Relaxed structures from a DFT study of these cases:
- an O vacancy with added H near the interface of Al2O3 on Ga-terminated GaAs(001)
- an O vacancy near the interface of Al2O3 on Ga-terminated GaAs(001)

They can include metastable forms and reference structures, such as a clean host or a free molecule. Learned potentials proposed many of the starting structures, and made any amorphous part.

A periodic cell (Al56As48Ga56H3O94, charge +1), relaxed in r2SCAN:
257
Lattice="11.3358 0 0 0 11.3358 0 -0.0466 0.1965 31.2178" pbc="T T T"
Ga 8.657 8.697 0.171
Ga 2.562 8.815 0.247
Ga 8.164 2.733 0.267
O 1.745 4.092 0.267
Ga 5.79 5.481 0.349
Ga 0.117 11.242 0.33
Ga 5.267 0.463 0.509
Ga 2.859 2.898 1.007
As 9.817 4.273 1.388
As 1.263 7.132 1.482
As 7.066 7.244 1.491
As 4.104 10.035 1.711
As 9.894 10.035 1.755
As 1.338 1.312 1.919
As 6.976 1.436 1.882
As 4.375 4.418 1.982
Ga 8.459 5.709 2.922
Ga 11.217 2.934 2.997
Ga 5.607 8.574 3.007
Ga 2.691 5.815 3.05
Ga 11.296 8.502 3.061
Ga 8.448 11.347 3.211
Ga 5.707 2.929 3.345
Ga 2.784 11.318 3.301
As 9.855 1.52 4.515
As 1.331 4.305 4.455
As 9.855 7.081 4.451
As 4.17 7.188 4.47
As 7.002 9.914 4.538
As 4.21 1.465 4.62
As 7.145 4.393 4.577
As 1.33 9.885 4.587
Ga 11.265 0.048 5.916
Ga 2.741 2.898 5.941
Ga 11.268 5.694 5.907
Ga 5.595 5.754 5.897
Ga 8.446 8.483 5.912
Ga 8.482 2.902 5.978
Ga 2.789 8.531 5.976
Ga 5.627 11.361 5.988
As 4.2 4.309 7.324
As 1.36 7.094 7.345
As 9.863 9.935 7.318
As 1.35 1.441 7.358
As 7.054 1.465 7.363
As 9.89 4.289 7.389
As 7.017 7.11 7.365
As 4.2 9.944 7.387
Ga 8.471 11.354 8.743
Ga 11.277 2.843 8.787
Ga 5.603 2.871 8.752
Ga 2.791 5.705 8.754
Ga 8.426 5.673 8.779
Ga 5.622 8.532 8.791
Ga 11.282 8.52 8.751
Ga 2.771 11.353 8.781
As 1.385 4.271 10.144
As 4.219 1.421 10.17
As 9.865 1.404 10.206
As 7.008 4.258 10.22
As 4.19 7.121 10.202
As 9.855 7.098 10.167
As 1.366 9.909 10.206
As 7.075 9.945 10.167
Ga 2.776 2.838 11.532
Ga 11.295 5.671 11.539
Ga 8.41 2.789 11.617
Ga 5.593 5.71 11.621
Ga 8.453 8.509 11.591
Ga 5.666 11.341 11.576
Ga 11.283 11.312 11.621
Ga 2.79 8.514 11.664
As 9.899 4.221 12.93
As 1.406 1.419 12.962
As 4.142 4.249 12.967
As 1.325 7.05 13.035
As 7.001 7.166 13.037
As 4.279 9.961 13.027
As 7.013 1.37 13.103
As 9.882 9.86 13.056
Ga 11.26 2.752 14.345
Ga 8.506 5.697 14.25
Ga 2.896 0.103 14.392
Ga 5.537 2.88 14.399
Ga 2.691 5.571 14.42
Ga 0.056 8.553 14.506
Ga 8.437 11.195 14.488
Ga 5.566 8.534 14.569
As 7.086 4.309 15.614
As 9.938 1.269 15.798
As 4.11 6.943 15.808
As 1.734 9.852 15.752
As 1.252 4.104 15.879
As 9.852 6.982 15.85
As 4.143 1.625 15.983
As 7.057 9.892 16.12
Ga 8.417 2.784 16.886
Ga 0.385 11.381 16.973
Ga 5.684 5.63 17.079
Ga 5.82 0.4 17.242
Ga 10.839 5.146 17.175
Ga 8.131 7.91 17.298
Ga 2.397 2.738 17.577
Ga 2.807 8.038 17.551
O 7.119 1.832 17.945
O 9.502 3.929 17.932
O 6.637 7.024 17.994
H 5.036 4.581 18.071
O 1.34 1.269 18.174
O 0.075 10.342 18.477
O 4.379 8.458 18.621
H 10.027 7.114 18.704
O 4.737 11.272 18.7
O 9.285 7.699 18.926
O 2.774 3.97 18.969
O 11.27 5.355 18.984
Al 1.042 8.953 19.069
Al 5.78 7.637 19.547
Al 1.098 0.178 19.627
Al 7.367 2.311 19.641
Al 10.088 3.988 19.648
O 2.265 10.123 19.65
Al 4.03 9.774 19.8
Al 4.313 4.129 20.037
Al 5.096 0.81 20.14
O 9.071 2.416 20.099
O 6.453 3.805 20.054
Al 1.385 4.869 20.072
O 4.861 6.029 20.174
O 0.329 3.259 20.268
O 1.876 6.72 20.308
O 6.812 0.777 20.365
O 6.081 9.379 20.419
O 7.238 6.965 20.511
O 0.072 8.624 20.569
O 4.325 2.312 20.688
Al 8.806 7.696 20.669
O 10.854 11.411 20.694
O 9.029 4.976 20.804
Al 7.205 5.232 20.831
O 1.821 1.077 21.036
O 8.764 9.42 21.038
Al 3.464 6.71 21.079
O 3.923 8.433 21.144
Al 7.328 10.52 21.2
O 4.237 11.069 21.236
Al 9.698 1.263 21.256
O 3.023 4.725 21.278
Al 0.539 7.109 21.451
Al 10.452 9.87 21.471
Al 0.879 2.406 21.676
O 0.296 5.319 21.652
Al 3.348 1.29 21.876
O 8.538 0.357 22.148
O 9.886 7.175 22.052
Al 5.027 9.314 22.274
Al 9.973 5.293 22.396
O 10.709 2.007 22.525
O 6.725 5.237 22.534
O 2.159 2.835 22.849
O 6.488 10.363 22.838
O 3.528 6.598 22.94
Al 2.96 4.571 23.066
O 1.032 7.7 23.055
O 6.038 7.912 23.06
O 10.778 9.782 23.222
O 6.651 2.158 23.255
O 8.985 3.91 23.278
Al 5.381 6.23 23.368
O 3.972 0.92 23.488
Al 7.2 3.836 23.526
O 4.608 4.425 23.649
O 3.718 9.447 23.598
Al 7.666 0.387 23.728
Al 10.628 7.654 23.842
Al 2.621 7.977 23.837
Al 9.822 2.52 23.978
O 10.613 5.855 24.023
Al 7.148 8.892 24.111
O 1.472 0.741 24.263
Al 5.338 1.657 24.304
Al 0.365 10.709 24.431
O 8.274 10.229 24.532
Al 3.07 10.942 24.464
Al 1.533 2.626 24.637
O 1.997 4.515 24.588
O 8.768 7.845 24.678
O 8.762 1.434 24.805
O 11.144 3.129 24.936
O 1.75 9.722 24.993
O 5.289 6.33 25.112
O 6.432 0.523 25.199
O 6.813 4.261 25.168
Al 5.005 4.494 25.449
Al 10.875 4.847 25.406
O 2.313 7.235 25.505
Al 9.471 9.424 25.524
O 4.691 2.685 25.55
O 11.007 8.227 25.559
O 6.125 8.996 25.638
O 10.613 10.811 25.808
O 3.984 11.431 25.942
Al 2.233 5.514 26.06
Al 1.314 8.522 26.247
O 9.387 5.168 26.324
Al 7.804 1.172 26.411
O 2.024 2.342 26.383
Al 5.856 7.376 26.372
Al 5.65 10.563 26.389
Al 8.956 7.123 26.516
Al 3.701 1.763 26.625
Al 7.609 4.599 26.732
O 3.739 4.897 26.668
O 0.609 5.274 26.758
O 7.336 6.537 26.834
O 7.925 2.805 27.022
O 8.86 8.935 27.1
Al 10.554 11.124 27.543
O 6.703 0.176 27.602
O 4.613 7.263 27.607
O 9.092 0.719 27.779
Al 0.863 2.329 27.792
O 6.034 4.551 27.788
O 2.084 9.06 27.758
O 4.818 9.869 27.852
O 0.711 0.583 28.025
O 10.672 3.189 27.987
O 9.953 6.948 27.996
Al 10.402 5.202 28.106
O 4.34 1.688 28.241
Al 4.492 5.568 28.285
Al 9.012 2.666 28.418
Al 3.735 8.564 28.398
O 11.005 9.723 28.492
O 8.606 4.535 28.723
Al 9.652 8.576 28.777
Al 4.796 11.322 28.808
Al 1.414 10.373 28.937
O 1.862 2.866 29.134
O 2.995 5.436 29.11
Al 7.683 11.466 29.221
Al 6.93 4.854 29.294
O 3.004 11.311 29.324
Al 3.127 1.74 29.563
O 0.084 5.353 29.599
O 8.425 9.855 29.715
Al 1.706 4.601 29.814
O 5.658 6.018 29.751
O 8.28 1.855 29.864
O 3.51 8.506 30.074
O 6.004 11.453 30.088
H 10.761 0.943 30.409
O 9.782 7.736 30.472
O 1.154 10.127 30.712
O 6.901 4.21 30.924
O 3.948 1.975 31.076
Ga 10.845 6.267 31.156

A periodic cell (Al56As48Ga56H3O94, charge +1), relaxed in r2SCAN:
257
Lattice="11.3358 0 0 0 11.3358 0 -0.0466 0.1965 31.2178" pbc="T T T"
Ga 8.659 8.695 0.171
Ga 2.569 8.815 0.249
Ga 8.163 2.736 0.273
O 1.76 4.102 0.25
Ga 5.788 5.484 0.345
Ga 0.121 11.244 0.329
Ga 5.265 0.464 0.508
Ga 2.861 2.903 1.001
As 9.814 4.279 1.393
As 1.26 7.138 1.484
As 7.059 7.25 1.491
As 4.1 10.043 1.716
As 9.891 10.042 1.753
As 1.334 1.323 1.918
As 6.969 1.444 1.885
As 4.371 4.425 1.982
Ga 8.453 5.719 2.928
Ga 11.213 2.942 3.005
Ga 5.602 8.583 3.013
Ga 2.687 5.824 3.056
Ga 11.291 8.511 3.065
Ga 8.443 0.02 3.212
Ga 2.776 11.33 3.306
Ga 5.7 2.939 3.35
As 9.843 1.533 4.52
As 1.322 4.319 4.462
As 9.846 7.095 4.456
As 4.159 7.202 4.477
As 6.994 9.928 4.542
As 4.199 1.479 4.626
As 7.135 4.406 4.584
As 1.319 9.899 4.593
Ga 11.252 0.064 5.926
Ga 2.73 2.913 5.95
Ga 11.257 5.709 5.916
Ga 5.583 5.769 5.908
Ga 8.435 8.499 5.92
Ga 5.617 0.04 5.996
Ga 8.471 2.917 5.988
Ga 2.776 8.546 5.988
As 4.183 4.328 7.335
As 9.845 9.955 7.328
As 1.333 1.461 7.366
As 7.038 1.483 7.375
As 9.876 4.308 7.4
As 1.343 7.112 7.359
As 7.002 7.131 7.374
As 4.186 9.965 7.398
Ga 5.585 2.892 8.766
Ga 11.263 2.864 8.801
Ga 2.774 5.722 8.773
Ga 8.411 5.696 8.79
Ga 11.263 8.543 8.763
Ga 5.604 8.552 8.804
Ga 2.755 11.378 8.793
Ga 8.452 11.372 8.76
As 9.849 1.425 10.219
As 4.19 1.455 10.188
As 1.362 4.292 10.168
As 6.989 4.286 10.228
As 4.171 7.143 10.217
As 9.829 7.13 10.181
As 1.351 9.932 10.214
As 7.044 9.973 10.186
Ga 8.391 2.817 11.622
Ga 2.755 2.87 11.57
Ga 5.577 5.734 11.64
Ga 11.273 5.71 11.554
Ga 8.419 8.536 11.613
Ga 11.272 11.334 11.633
Ga 5.625 11.37 11.595
Ga 2.768 8.539 11.68
As 9.872 4.257 12.934
As 1.391 1.429 12.997
As 4.115 4.3 13
As 6.98 1.409 13.102
As 1.319 7.068 13.054
As 6.962 7.199 13.065
As 9.866 9.886 13.064
As 4.257 9.972 13.056
Ga 11.256 2.816 14.344
Ga 8.467 5.722 14.26
Ga 2.896 0.113 14.432
Ga 5.509 2.918 14.412
Ga 2.721 5.658 14.497
Ga 0.015 8.543 14.509
Ga 8.4 11.228 14.466
Ga 5.495 8.522 14.632
As 7.004 4.393 15.641
As 9.848 1.377 15.749
As 1.601 9.936 15.796
As 1.25 4.134 15.9
As 9.846 6.98 15.858
As 4.141 1.63 16.001
As 3.93 7.136 15.976
As 7.07 9.91 16.097
Ga 0.235 0.174 16.95
Ga 8.356 2.877 16.892
Ga 5.596 5.779 17.067
Ga 5.855 0.406 17.22
Ga 10.846 5.185 17.221
Ga 8.221 7.996 17.339
Ga 2.369 2.701 17.568
Ga 2.455 8.527 17.795
O 7.108 1.858 17.952
O 9.487 3.959 17.953
O 6.67 7.125 17.959
H 5.04 4.696 18.13
O 1.263 1.261 18.18
O 11.173 10.426 18.428
O 4.301 8.397 18.673
O 4.813 11.243 18.679
O 9.499 8.012 18.844
Al 11.2 8.716 18.78
O 2.783 3.897 18.994
O 0.025 5.236 19.013
O 2.339 10.096 19.296
H 1.782 7.258 19.405
Al 5.826 7.654 19.515
Al 7.378 2.298 19.65
Al 10.116 3.929 19.648
Al 1.117 11.353 19.554
Al 4.013 9.764 19.786
Al 4.373 4.115 20.004
Al 5.12 0.791 20.112
O 9.088 2.372 20.087
O 6.473 3.804 20.067
Al 1.407 4.703 20.103
O 4.945 6.069 20.233
O 0.331 3.17 20.342
O 1.902 6.719 20.26
O 6.832 0.756 20.375
O 7.377 6.944 20.394
O 6.078 9.328 20.443
Al 8.916 7.734 20.546
O 0.009 8.642 20.589
O 4.348 2.291 20.675
O 10.878 11.372 20.726
O 9.084 4.909 20.814
Al 7.269 5.238 20.817
O 1.855 0.931 21.015
Al 3.537 6.726 21.099
O 8.76 9.403 21.105
O 3.047 4.763 21.242
O 3.834 8.47 21.188
Al 7.325 10.495 21.213
O 4.255 11.044 21.207
Al 9.705 1.23 21.251
Al 0.489 7.12 21.467
O 0.376 5.325 21.641
Al 10.423 9.886 21.562
Al 0.889 2.226 21.683
Al 3.374 1.25 21.849
O 9.925 7.135 22.011
O 8.553 0.329 22.159
Al 5.018 9.312 22.266
Al 10.021 5.26 22.379
O 6.782 5.245 22.523
O 10.715 1.924 22.555
O 2.178 2.792 22.795
O 6.481 10.356 22.842
O 3.541 6.586 22.936
Al 2.98 4.541 23.03
O 1.05 7.709 23.036
O 6.043 7.901 23.033
O 6.675 2.147 23.249
O 9.021 3.885 23.283
Al 5.414 6.214 23.345
O 10.777 9.753 23.287
O 3.991 0.895 23.469
Al 7.233 3.828 23.512
O 4.638 4.413 23.603
O 3.736 9.439 23.62
Al 7.676 0.378 23.734
Al 2.642 7.968 23.827
Al 10.637 7.639 23.859
Al 9.84 2.488 23.988
O 10.646 5.838 24.007
Al 7.15 8.885 24.09
O 1.486 0.733 24.255
Al 5.352 1.644 24.286
O 8.277 10.213 24.527
Al 0.383 10.705 24.466
Al 3.086 10.932 24.467
Al 1.555 2.614 24.621
O 2.037 4.478 24.558
O 8.794 7.831 24.664
O 8.772 1.416 24.818
O 11.166 3.116 24.928
O 1.765 9.72 25.014
O 5.302 6.316 25.088
O 6.439 0.516 25.197
O 6.824 4.248 25.153
Al 5.014 4.483 25.416
Al 10.873 4.829 25.4
O 4.69 2.678 25.52
O 2.323 7.216 25.486
Al 9.482 9.416 25.516
O 11.024 8.207 25.571
O 6.131 8.985 25.622
O 10.615 10.805 25.823
O 3.996 11.429 25.94
Al 2.247 5.491 26.036
Al 1.333 8.5 26.25
O 9.391 5.158 26.316
Al 7.807 1.164 26.417
O 2.034 2.332 26.374
Al 5.861 7.365 26.354
Al 5.658 10.551 26.384
Al 8.964 7.116 26.512
Al 3.715 1.763 26.617
O 3.757 4.885 26.642
Al 7.61 4.59 26.724
O 0.624 5.256 26.734
O 7.342 6.528 26.817
O 7.929 2.799 27.022
O 8.867 8.925 27.092
O 4.62 7.255 27.591
Al 10.554 11.117 27.557
O 6.705 11.503 27.601
O 9.093 0.714 27.788
Al 0.869 2.322 27.782
O 6.043 4.545 27.783
O 2.093 9.042 27.763
O 4.825 9.859 27.848
O 0.715 0.576 28.023
O 10.675 3.183 27.98
O 9.955 6.937 27.993
Al 10.399 5.191 28.107
O 4.351 1.688 28.233
Al 4.498 5.559 28.267
Al 9.015 2.661 28.421
Al 3.746 8.551 28.4
O 11.01 9.714 28.498
O 8.612 4.531 28.721
Al 9.656 8.567 28.776
Al 4.805 11.317 28.799
Al 1.423 10.366 28.936
O 1.87 2.863 29.121
O 2.988 5.438 29.071
Al 7.686 11.463 29.225
Al 6.934 4.851 29.292
O 3.013 11.308 29.311
Al 3.134 1.737 29.554
O 0.086 5.348 29.593
O 5.653 6.009 29.743
O 8.428 9.849 29.71
Al 1.711 4.602 29.797
O 8.281 1.855 29.867
O 3.521 8.504 30.077
O 6.006 11.451 30.087
H 10.767 0.939 30.401
O 9.781 7.73 30.47
O 1.165 10.131 30.711
O 6.904 4.215 30.924
O 3.947 1.975 31.07
Ga 10.849 6.263 31.156

A periodic cell (Al56As48Ga56H3O94, net moment 1 μB), relaxed in r2SCAN:
257
Lattice="11.3358 0 0 0 11.3358 0 -0.0466 0.1965 31.2178" pbc="T T T"
Ga 8.661 8.7 0.17
Ga 2.573 8.819 0.243
Ga 8.16 2.746 0.276
O 1.73 4.086 0.266
Ga 5.79 5.501 0.344
Ga 0.127 11.247 0.327
Ga 5.266 0.468 0.504
Ga 2.859 2.901 0.999
As 9.82 4.283 1.388
As 1.266 7.141 1.479
As 7.07 7.255 1.496
As 4.108 10.042 1.711
As 9.898 10.042 1.752
As 1.341 1.318 1.921
As 6.971 1.445 1.884
As 4.373 4.427 1.972
Ga 8.464 5.72 2.924
Ga 11.221 2.944 2.996
Ga 2.694 5.824 3.048
Ga 5.613 8.586 3.01
Ga 11.299 8.511 3.061
Ga 8.451 0.022 3.207
Ga 5.705 2.943 3.343
Ga 2.787 11.326 3.303
As 9.856 1.532 4.511
As 1.333 4.317 4.454
As 9.858 7.093 4.452
As 4.174 7.198 4.465
As 7.006 9.927 4.538
As 4.21 1.476 4.62
As 7.145 4.404 4.575
As 1.331 9.894 4.589
Ga 11.265 0.063 5.918
Ga 2.741 2.91 5.944
Ga 11.271 5.706 5.91
Ga 5.598 5.768 5.9
Ga 8.449 8.498 5.916
Ga 5.63 0.038 5.99
Ga 8.484 2.915 5.978
Ga 2.795 8.54 5.976
As 4.201 4.323 7.323
As 1.367 7.105 7.342
As 9.863 9.952 7.319
As 1.348 1.455 7.358
As 7.056 1.479 7.362
As 9.893 4.3 7.388
As 7.019 7.126 7.366
As 4.202 9.957 7.386
Ga 11.295 8.541 8.745
Ga 5.605 2.887 8.753
Ga 11.278 2.857 8.796
Ga 2.791 5.714 8.764
Ga 8.432 5.689 8.781
Ga 5.622 8.547 8.799
Ga 2.771 11.366 8.783
Ga 8.469 11.37 8.753
As 9.874 7.118 10.15
As 4.216 1.441 10.163
As 9.867 1.417 10.212
As 1.388 4.279 10.155
As 7.01 4.276 10.213
As 4.184 7.137 10.203
As 1.368 9.927 10.209
As 7.068 9.965 10.175
Ga 11.304 5.7 11.545
Ga 2.776 2.838 11.553
Ga 8.412 2.812 11.619
Ga 5.591 5.724 11.62
Ga 8.476 8.527 11.576
Ga 11.288 11.33 11.64
Ga 5.647 11.364 11.585
Ga 2.786 8.529 11.678
As 9.9 4.254 12.918
As 1.411 1.419 12.996
As 4.138 4.268 12.967
As 7.024 7.18 12.993
As 4.264 9.98 13.038
As 7.002 1.399 13.09
As 1.331 7.066 13.053
As 9.893 9.868 13.06
Ga 8.497 5.718 14.249
Ga 11.282 2.821 14.343
Ga 5.522 2.899 14.409
Ga 2.712 5.596 14.453
Ga 0.034 8.532 14.547
Ga 5.614 8.553 14.524
Ga 8.433 11.226 14.462
Ga 2.877 11.409 14.462
As 7.074 4.333 15.611
As 9.912 1.345 15.736
As 4.173 7.002 15.76
As 1.245 4.154 15.914
As 9.808 6.994 15.859
As 1.659 9.855 15.856
As 4.127 1.635 15.985
As 7.072 9.925 16.082
Ga 8.401 2.818 16.892
Ga 0.291 0.136 16.964
Ga 5.718 5.714 17.067
Ga 5.819 0.404 17.219
Ga 10.819 5.226 17.231
Ga 8.179 8.02 17.361
Ga 2.862 8.154 17.545
Ga 2.365 2.716 17.596
O 7.111 1.838 17.942
O 9.483 3.943 17.942
H 0.584 7.851 17.915
O 6.667 7.107 17.982
H 5.056 4.69 18.073
O 1.28 1.263 18.183
O 11.062 10.522 18.454
O 4.389 8.454 18.669
O 4.747 11.24 18.653
Al 11.021 8.808 18.815
O 9.311 8.151 18.895
O 2.811 3.924 18.974
O 11.302 5.266 19.008
O 2.17 10.067 19.42
Al 7.359 2.285 19.647
Al 10.11 3.944 19.649
Al 5.836 7.66 19.569
Al 1.051 11.381 19.598
Al 3.821 9.733 19.799
Al 4.353 4.087 20.045
Al 5.091 0.739 20.102
O 9.073 2.367 20.079
O 6.444 3.791 20.067
Al 1.405 4.838 20.089
O 4.923 6.062 20.219
O 0.339 3.216 20.305
O 1.891 6.676 20.277
O 6.805 0.742 20.367
O 7.353 6.935 20.435
O 6.118 9.318 20.512
Al 8.868 7.772 20.619
O 11.224 8.631 20.602
O 4.34 2.253 20.672
O 9.053 4.891 20.823
Al 7.248 5.225 20.823
O 10.85 11.368 20.785
O 1.814 0.991 21.029
Al 3.468 6.708 21.045
O 3.838 8.447 21.167
O 8.73 9.423 21.232
O 4.206 11.014 21.2
Al 9.694 1.253 21.269
O 3.068 4.694 21.261
Al 7.313 10.517 21.253
Al 0.56 7.123 21.389
Al 10.405 9.885 21.617
Al 0.884 2.322 21.676
O 0.325 5.328 21.658
Al 3.348 1.238 21.84
O 9.855 7.136 22.066
O 8.522 0.388 22.184
Al 5.019 9.313 22.229
Al 9.996 5.29 22.385
O 10.706 1.988 22.547
O 6.746 5.241 22.527
O 2.158 2.811 22.833
O 3.528 6.573 22.919
O 6.452 10.388 22.876
Al 2.968 4.547 23.037
O 1.034 7.728 23.008
O 6.029 7.913 23.044
O 6.654 2.162 23.267
O 8.994 3.913 23.314
Al 5.385 6.228 23.334
O 10.758 9.761 23.338
O 3.976 0.895 23.462
Al 7.209 3.843 23.526
O 4.621 4.411 23.623
O 3.712 9.437 23.597
Al 7.655 0.403 23.753
Al 10.637 7.637 23.83
Al 2.634 7.953 23.786
Al 9.824 2.514 23.992
O 10.642 5.846 24.03
Al 7.134 8.906 24.088
O 1.477 0.745 24.272
Al 5.325 1.656 24.286
O 8.258 10.236 24.546
Al 0.378 10.722 24.491
Al 3.077 10.928 24.457
Al 1.539 2.622 24.626
O 2.025 4.491 24.576
O 8.771 7.847 24.683
O 8.76 1.441 24.836
O 11.152 3.12 24.95
O 1.758 9.743 25.034
O 5.286 6.324 25.086
O 6.423 0.542 25.218
O 6.802 4.251 25.173
Al 4.991 4.493 25.416
Al 10.871 4.837 25.409
O 4.666 2.686 25.527
O 2.318 7.224 25.469
Al 9.48 9.423 25.502
O 11.016 8.206 25.568
O 6.118 8.995 25.628
O 10.603 10.818 25.84
O 3.986 11.43 25.937
Al 2.24 5.506 26.033
Al 1.328 8.503 26.235
O 9.387 5.158 26.335
Al 5.852 7.371 26.348
Al 7.793 1.184 26.425
O 2.021 2.337 26.386
Al 5.646 10.56 26.378
Al 8.959 7.132 26.504
Al 3.697 1.761 26.615
Al 7.6 4.603 26.725
O 3.748 4.903 26.663
O 0.621 5.268 26.752
O 7.336 6.538 26.82
O 7.922 2.813 27.047
O 8.873 8.944 27.096
O 6.682 0.182 27.617
O 4.616 7.26 27.597
Al 10.537 11.115 27.569
O 9.074 0.713 27.808
Al 0.861 2.322 27.788
O 6.05 4.556 27.81
O 2.083 9.039 27.762
O 4.821 9.866 27.847
O 0.702 0.578 28.034
O 10.673 3.186 27.995
O 9.945 6.945 27.996
Al 10.403 5.203 28.106
O 4.346 1.699 28.229
Al 4.511 5.566 28.28
Al 9.013 2.679 28.438
Al 3.742 8.562 28.395
O 11.005 9.722 28.518
O 8.629 4.541 28.758
Al 9.652 8.571 28.771
Al 4.825 11.334 28.784
Al 1.421 10.369 28.93
O 1.861 2.857 29.133
O 3.039 5.4 29.142
Al 7.691 11.472 29.225
Al 6.951 4.876 29.305
O 3.019 11.308 29.303
Al 3.134 1.735 29.549
O 0.103 5.364 29.59
O 8.423 9.855 29.718
Al 1.716 4.593 29.812
O 5.687 6.053 29.751
O 8.283 1.864 29.883
O 3.518 8.495 30.073
O 6.009 11.46 30.091
H 10.765 0.949 30.412
O 9.782 7.734 30.473
O 1.173 10.139 30.712
O 6.897 4.223 30.933
O 3.944 1.974 31.07
Ga 10.854 6.269 31.149
